Calculated properties

BaTl2O2 (R-3m, rhombohedral) by HSE06 → calculated band gap 2.37 eV
CrScMgS4 (Imma, orthorhombic) by Boltzmann equation in r2SCAN (remark: without scattering by spins) → ratio of the best direction's lattice thermal conductivity to the worst's at 300 K by the Boltzmann equation in r2SCAN 1.07, lattice thermal conductivity in its worst direction at 300 K by the Boltzmann equation in r2SCAN 13.09 W/(m K), mean lattice thermal conductivity at 300 K by the Boltzmann equation in r2SCAN 13.42 W/(m K)
RhSr2O3 (Immm, orthorhombic) by PBEsol+U → static dielectric constant 18.3
KNiSbO4 (Cm), (100) surface by r2SCAN+U → surface energy 0.39 J/m2
Pt2Mo-type Ni2Mo (Immm, orthorhombic) by r2SCAN+rVV10 → shear modulus 106 GPa, Young's modulus 281 GPa
Ti3CO3 (P21/m, monoclinic) by r2SCAN → net magnetic moment 0.00 μB/atom
In4SbS8 (F-43m, cubic) by r2SCAN → shear modulus 7 GPa, Young's modulus 20 GPa
zinc carbodiimide (I-42d, tetragonal) by r2SCAN → lattice thermal conductivity along a at 300 K by the Boltzmann equation in r2SCAN 5.36 W/(m K), lattice thermal conductivity along b at 300 K by the Boltzmann equation in r2SCAN 5.36 W/(m K), lattice thermal conductivity along c at 300 K by the Boltzmann equation in r2SCAN 6.47 W/(m K), free path beyond which half of the heat is carried at 300 K by the Boltzmann equation in r2SCAN 37.0 nm, mean lattice thermal conductivity with one isotope of each element at 300 K by the Boltzmann equation in r2SCAN 5.82 W/(m K), share of the heat-carrying phonons' scattering that is by four-phonon collisions at 300 K by the Boltzmann equation in r2SCAN 35.9 %